First-principles data

triclinic PdO2F2 (space group P-1) | TASK | calculated Eg (direct): 1.288 eV